Calculated properties

Compound, Symmetry, Case, Functional, Remark, Result
Nb, -, "vacancy paired with substitutional vanadium, lowest-energy state along the hop path", r2SCAN, -, local magnetic moment on the solute atom 1.5 μ_B; total magnetization change on defect formation 1.9 μ_B
reaction Mo((CH3)3CN)(N(CH3)2)* → Mo(N(CH3)2)* + (CH3)3CN* on Mo/Si-terminated tetragonal MoSi2(110), -, -, RPBE//rev-vdW-DF2, "no saddle, and the path may rise further", Ea along the proposed path (from the adsorbed reactant) 1.25 eV
abstraction ScCl3(g) + GeH3(g) → ScCl2(g) + GeH3Cl(g), -, -, CCSD(T)//ωB97X-D3(BJ), "the same calculation in ωB97M-V missed its lab check on activation energies; the saddle lies below the separated products; its basis overbinds saddles with such heavy atoms, so the barrier is probably too low", ΔH‡(298 K) relative to separated reactants on the doublet surface 18.0 kJ mol⁻¹
the reaction CoH(PF3)4* → Co(PF3)4* + H* on Co(0001), -, -, optB88-vdW//rev-vdW-DF2, this method puts whole depositions too far uphill, reaction energy with each species adsorbed separately -0.59 eV
near-interfacial Zn_i defect in an a-HfO2/a-In3GaZn2O8 stack, -, "0.2 Å into the amorphous HfO2 from interface 2, bonded to 4 O at charge +2", r2SCAN, one site in one model; shallow levels aren't counted, stable charge state q for any EF in the a-In3GaZn2O8 gap 2 e
subsurface interstitial F under the W(100) surface, -, "1.2 F atoms/nm², most stable site 2.15 to 4.3 Å deep", rev-vdW-DF2, -, "frequency ν of the softest of the three localized F modes with the host held fixed 360 cm^-1; vibrational wavenumber of F in the frozen host (intermediate mode of three) 459 cm^-1; F vib. freq. (fixed host, max. of 3 modes) 612 cm^-1"
the reaction Co(iPr-dad)2* → Co(iPr-dad)* + iPr-dad* on Si-terminated CoSi2(111) precovered with 16.1 Si per nm², -, "1.49 nm² cell, iPr-dad: 1,4-diisopropyl-1,4-diazabutadiene", harmonic transition-state theory on optB88-vdW//rev-vdW-DF2, "the same calculation in rev-vdW-DF2 missed its lab check on clean surfaces' barriers; the surface itself rearranges; only an estimate, as no saddle converged; may be too fast, as any rise to the separated fragments isn't counted", log10 of the forward rate constant in s⁻¹ at 200 °C -3.7; log10 of the forward rate constant in s⁻¹ at 300 °C -0.9; log10 of the forward rate constant in s⁻¹ at 400 °C 1.1; log10 of the reactive sticking probability at 300 °C -6.3
Al7BN8, Cm, "interstitial Li, an ordered alloy", HSE06, a lower state may be missing; the carriers may be the host's own; this method missed its lab check on levels, zero-phonon line for hole capture in charge state 0 3.88 eV; lattice relaxation energy for hole capture by the 0 charge state 1.34 eV; avg. phonon energy (h⁺ capture at q = 0) 88 meV; classical barrier for nonradiative hole capture in charge state 0 1.19 eV; peak photon energy emitted if hole capture by the 0 charge state is radiative 2.53 eV; PL band width W(300 K) for hole capture by the 0 state 0.84 eV
a-InZnO (In:Zn = 1:2), -, "Zn atom (bonded to 4 O; to 5 O without the defect; 3.21 Å from the defect) at interstitial H (charge -1; as H on metal; nearest metals Zn at 1.6 Å, In at 1.9 Å, Zn at 2.1 Å, Zn at 2.6 Å and Zn at 3.2 Å)", r2SCAN, "not checked against measurements; a learned potential made the glass; usually not the lowest form at this charge; without the cell's charged background, about 0.2 eV higher per unit of positive charge; with the core hole its sign may differ", initial-state Zn 1s core-level shift (CLS) from the mean Zn binding energy in the defect-free film 0.14 eV; initial-state Zn 1s core-level binding energy shift relative to the same atom in the defect-free structure 0.12 eV
hydroxylated (0001) surface of wurtzite ZnO with 5.6 bridging OH groups per nm², -, "Ga atom (in C4H12GaN2; bonded to 2 N, and to 2 O of the surface) of the adsorbed product of the step O-H* + Ga(NMe2)3 → O-Ga(NMe2)2* + HNMe2, coverage 0.92 × 10¹⁴ cm⁻²", r²SCAN+rVV10, the slab has an unscreened polarization field; the product may have lower forms, "Ga-N bond length (min) 1.85 angstrom; distance from Ga to its farthest bonded N neighbor 2.00 angstrom; shortest Ga–O_surf bond distance 1.78 angstrom; d_max(Ga–O) to the surface 1.94 angstrom; height along the surface normal, measured from the adsorbate-free slab's topmost heavy atom 1.4 angstrom"
initially bare 4H-SiC(11-20) after adsorption of 0.9 HF per nm², -, in-plane supercell area: 1.07 nm2, r²SCAN+rVV10, from a provisional projection, "mean ICOHP of the intact Si–C back bonds before modification, for surface Si bonded to 1 F of the added atoms -8.46 eV; mean ICOHP per intact Si–C back bond in the modified surface, surface Si carrying 1 added F -7.41 eV"
the reaction Al(N(CH3)3)* → Al* + N(CH3)3* on Al/Cu-terminated η2-CuAl(001) (axes b < c < a), -, -, RPBE//rev-vdW-DF2, -, "intrinsic activation energy of the surface step, from the adsorbed reactant 0.68 eV"
Ru(0001) (clean), -, "band of the skeletal bend at C bonded to two C and three Ru (mixed with the Ru-C stretch of CH bonded to two C and Ru; bend of CH bonded to two C and Ru; one mode per cell) at the reacting site after the step C5H5* → C5H4* + H* (earlier: Cp is adsorbed alone), slab model with a cell area of 1.0 nm²", r²SCAN+rVV10, the product may have lower forms, portion of the band attributable to the stated motion 34 %
hexagonal NbN, P-6m2, "titanium diffusion via vacancies, on the Nb sublattice, in a pair with one Nb vacancy", PBEsol on r²SCAN geometries, not checked against measurements, "vacancy–solute binding energy, positive for attraction 0.11 eV"
the reaction C2H6* → C2H5* + H* on Si/Ti-terminated C54-TiSi2(131) (axes a < b < c), -, -, rev-vdW-DF2, not checked against measurements, reaction energy with each species adsorbed separately 0.26 eV
rock salt ZnO with Co on 4.17% of the cation sites, -, "stress-free, one quasi-random Zn46Co2O48 cell", LDA, "the same calculation in r2SCAN+rVV10 missed its lab check; a structure has almost no gap, so the k-mesh may be too coarse", total energy difference with respect to the wurtzite phase 215.2 meV per formula unit
parallel bilayer of MgBr2 on GaSe midway between AbbA BcA and AbbA CaB stacking, -, "sites labeled bottom to top, uppercase for anions and lowercase for cations, strained to the same lattice parameter", optB86b-vdW, not checked against measurements, electrostatic potential of the top vacuum region relative to the bottom one 107.3 mV
Si on C's site near the interface of nitrided SiO2 on the polar faces of 4H-SiC, -, "3.1 Å into the 4H-SiC from interface 2, the C face, (000-1), of 4H-SiC against nitrided SiO2, at a site bonded to 4 Si", HSE06, one site in one model; a broken-symmetry spin state, "net spin moment of the cell at charge +2 0.00 μ_B; minimum bond length at the Si atom (Si–C bond), charge state +2 1.964 angstrom; IAO atomic charge of Si for the defect in charge state +2 0.17 e; Hirshfeld spin moment of the C atom carrying the most spin, charge state +2 -0.42 μ_B"
ferroelectric TaLiO3, R3c, substitutional manganese on the tantalum site, DD-RSH-CAM, this charge state isn't settled, "nearest-neighbour Mn–O distance, charge state -4 2.07 angstrom; off-center displacement of Mn (charge state -4) 0.00 angstrom"
amorphous In-Zn oxide (In:Zn = 2:1), -, "In atom (with a share of the trapped electrons; neighbours O at 2.13, 2.13, 2.15 and 2.53 Å; nearest metal In at 2.84 Å; 2.26 Å from the defect) at an O vacancy holding one H (charge -1; as H on metal; the missing O was bonded to 4 In; nearest metals In at 2.0 Å, In at 2.2 Å, In at 2.3 Å, In at 2.6 Å and Zn at 3.5 Å)", LAK ΔSCF on r²SCAN geometries, "not checked against measurements; a learned potential made the glass; it may ionize in a larger cell; metals trap two of the electrons, and in HSE06 such forms are almost never as stable as charge +1; without the cell's charged background, about 0.2 eV higher per unit of positive charge", core-electron binding energy shift ΔCEBE of In 3d from the In mean in the defect-free film -0.30 eV
hexagonal ZrB2, P6/mmm, "(11-20) cleavage, AlB2-type crystal, split between atomic layers separated by 1.58 Å, exposing zirconium and boron on each side", r²SCAN+rVV10 on r²SCAN geometries, not checked against measurements, "relaxed cleavage energy (sum over both faces, 1×1 cell) 7.69 J m-2; unrelaxed cleavage energy (total for both faces) 8.06 J m-2; critical stress σc for rigid cleavage, estimated at the r²SCAN peak-stress opening 57.4 GPa"
gaseous MgEt(OH), -, name: ethyl(hydroxo)magnesium, binary-encounter-Bethe (BEB) theory on G0W0 levels//ωB97X-D3(BJ), not checked against measurements, electron-impact total ionization cross section (TICS) at 70 eV 11.4 Å²; electron-impact total ionization cross section (TICS) at 100 eV 11.0 Å²; electron-impact total ionization cross section (TICS) at 200 eV 8.59 Å²; electron-impact total ionization cross section (TICS) at 500 eV 4.99 Å²; electron-impact total ionization cross section (TICS) at 1000 eV 3.01 Å²
Si on Hf's site near the interface of orthorhombic Hf0.5Zr0.5O2(100) on amorphous SiO2, -, "4.5 Å into the orthorhombic Hf0.5Zr0.5O2 from interface 1, at a site bonded to 7 O", HISS, one site in one model; a metastable level in HSE06; the same calculation in HSE06 missed its lab check, position of the 0/-1 level above the valence-band top of orthorhombic Hf0.5Zr0.5O2 5.89 eV; position of the -1/-2 level above the valence-band top of orthorhombic Hf0.5Zr0.5O2 5.73 eV
Σ59 (553)[1-10] symmetric tilt grain boundary in fcc Cu, -, "0 K tensile test along the boundary normal without Poisson contraction, 50-site bicrystal, smallest width 2.5 Å, boundary separation 12 Å, cutoff energy 450 eV, strain referenced to the pristine bicrystal length, tensile positive", RPBE, not fully relaxed, normal stress σ at a strain of 10.5% 6.8 GPa; normal stress σ at a strain of 12% 6.5 GPa